{"formula": "CdSiN2", "sg": "I-42d", "case": "(110) surface, 16.9 Å film", "xc": "r2SCAN", "ionisation energy [eV]": 5.73}
{"formula": "Pb3SSe2 (0 1 0)", "sg": "P21/m", "case": "8.5 Å thick", "xc": "PBEsol", "ionisation energy [eV]": 4.66}
{"formula": "CoC4N2H4Cl2", "case": "2D form", "xc": "TASK", "ionisation energy [eV]": 4.85}
{"formula": "Zn2HgS2Se (11-20)", "sg": "R3m", "case": "9.8 Å thick", "xc": "LDA", "ionisation energy [eV]": 5.70}